Simulation summary

hybrid DFT (HSE06) run on Ba5ZrN4F2 (010) [Amm2], terminated by F over 2 Ba, from the bulk band edges (remark: The ionisation energy lies outside the usual range, so it may be wrong) finished: conduction band minimum below the vacuum level = -0.06 eV
r²SCAN with HSE06 band edges run on CuNbO3 [C2/m], native O interstitial, under the most favorable growth conditions for the defect (remark: further charges may be stable) finished: formation energy at the VBM for charge state -1 = 2.00 eV, formation energy at the VBM for charge state -2 = 3.00 eV
DFT (r2SCAN) run on InGaZnO4 [P2/m], vacancy–Al defect pair (v_Zn–Al_Zn), ordered mixed crystal finished: minimum computed energy of the pair at 4.61 Å relative to the pair at its shortest separation (total charge -1) = 0.23 eV, minimum computed energy of the pair at 4.68 Å relative to the pair at its shortest separation (total charge -1) = 0.15 eV
r²SCAN with HSE06 band edges run on Sr6TiO8 [Fm-3m], F-for-O substitution, site multiplicity 24, Wyckoff letter e, coordinates 0.2 0 0 (remark: further charges may be stable; Its formation energy is below zero at every Fermi level, so either the crystal takes up this defect in bulk, or a competing phase that would limit it isn't listed) finished: (1+/0) thermodynamic transition level above the valence band edge = 3.70 eV, (1+/0) thermodynamic transition level below the conduction band edge = 1.04 eV